Calculated properties

formula & symmetry & case & functional & remark & result \\
\hline
Ni₂AuAl & P4/mmm & - & r²SCAN & - & cell volume per atom 13 Å3/atom \\
NiPtCo6 & P4/nmm & - & EAM (force field) & without LO-TO splitting & highest phonon wavenumber at q = 0 (without LO–TO splitting) 306 cm-1 \\
In5Te6 & C2/m & -4.5% biaxial strain in the (010) plane & HSE & - & cell volume per atom 29 Å3/atom \\
TiPt₂S₃Se₃ & P3m1 & - & rev-vdW-DF2 & - & formation enthalpy -0.7 eV atom⁻¹ \\
Au8Zn2Mg & C2/m & - & HSE & - & formation enthalpy -0.3 eV atom⁻¹ \\
Ti₂ZrMoSe₈ & C2/m & - & r2SCAN+rVV10 & - & magnetization M 0.2 μ_B/atom \\
BaTi2O5 & C2/m & +3.38% shear strain between [100] and [010] & GGA-PBEsol & - & energy relative to the unstrained structure 3.763 meV/atom; shear stress 2.855 GPa \\
Ni₄In₃ & I4/mmm & - & DFT-LDA & doubtful & density of states within about 0.2 eV of the Fermi energy 0.726 states/eV per atom \\
Ge₃Sn₈C & P3m1 & - & GFN1-xTB (tight binding) & doubtful: it relaxed to a cell whose proportions differ from the given one's by over 8% & cell volume per atom 27 Å3/atom \\
C₈H₈N₁₈O₈ & P1̄ & - & N12 & - & directionally averaged hole effective mass (harmonic mean) 5.868 m_e \\
Sc4As2Se3 & C2/m & - & GGA-PBEsol & - & cell volume per atom 22 Å3/atom \\
Tl4CdHgTe4 & P2/m & - & GGA-PBEsol & - & reflectance R at λ = 589 nm 50.92 %; index of refraction n for 589 nm light 4.702; index of refraction n for 193 nm light 0.897; k (193 nm) 1.738 \\
Al₂ZrO₅ & Cmcm & - & r²SCAN & - & average electron effective mass 1.45 m_e \\
Co₈Pt & I4/mmm & using the Co₈Ni cell parameters & PBEsol+DMFT & - & calculated E_gap 0.0 eV \\
HgCu₂SbS₄ & I4̄2m & - & PET-MAD-S 1.6 (machine-learned potential) & - & wavenumber of the lowest-lying optical phonon at the Brillouin zone centre (negative if imaginary) 45.86 cm-1 \\
PdAu₂ & Cmmm & - & r²SCAN & - & cell volume per atom 17 Å3/atom \\
Zr₂IrPt₃Si₄ & P4̄m2 & - & HSE03 & - & density of states within about 0.2 eV of the Fermi energy 0.140 states/eV per atom \\
C₈H₂Br₄O₄ & C2/m & - & vdW-DF2 & doubtful: it includes the strain energy of another functional's geometry & formation enthalpy -0.5 eV atom⁻¹ \\
Ag2HfWO6 & R3 & - & MGGAC & doubtful & directionally averaged hole effective mass (harmonic mean) 2.249 m_e \\
Pb2CoTeO6 & R-3 & +2.4% uniaxial strain along [0001] & PBEsol+DMFT & - & largest paramagnetic-state d-shell local moment at long times 2.858 μB; largest instantaneous d-electron local moment 2.885 μB \\
Ba₃Al₂In₄ & C2/m & - & r2SCAN+SOC & - & density of states within about 0.2 eV of the Fermi energy 0.461 states/eV per atom \\
Li₇Cu & Cmmm & - & HISS & - & cell volume per atom 19 Å3/atom \\
C₁₀H₂₂MnN₄O₁₆P₄ & P1̄ & under an applied pressure of 7.5 GPa & r2SCAN+rVV10 & without LO-TO splitting & highest phonon wavenumber at q = 0 (without LO–TO splitting) 3535 cm-1 \\
HfZrSeS₅ & Pm & - & r2SCAN+rVV10 & doubtful: it includes the strain energy of another functional's geometry & formation enthalpy -1.5 eV atom⁻¹ \\
Ca₂Ir₃Si & R3̄m & - & MACE-MPA-0 (machine-learned potential) & - & G_Hill 53.89 GPa; Young's modulus (Voigt–Reuss–Hill average) 144.2 GPa; elastic constant C11 227.4 GPa; elastic constant C12 107.2 GPa; elastic constant C13 103.0 GPa; elastic constant C33 252.3 GPa \\
Hf₂FeCo₃ & P6₃/mmc & - & HISS & - & calculated E_gap 0.0 eV \\
KTl₃I₄ & Cmmm & - & GGA-PBEsol & without LO-TO splitting & highest phonon wavenumber at q = 0 (without LO–TO splitting) 111 cm-1 \\
ordered InAs₀.₈₇₅Sb₀.₁₂₅ & I4̄2m & - & MACE-MPA-0 (machine-learned potential) & - & cell volume per atom 30 Å3/atom \\
Cd₃Be₅S₄Se₄ & P3m1 & - & r²SCAN & - & average electron effective mass 0.30 m_e \\
CsSrBi & P4/nmm & - & HSE & - & formation enthalpy -0.8 eV atom⁻¹ \\
C₃H₅N₉ & P1̄ & - & rVV10 & doubtful & directionally averaged hole effective mass (harmonic mean) 5.446 m_e \\
MnGeO₂ & P4/nmm & - & rev-vdW-DF2 & - & magnetization M 1.0 μ_B/atom \\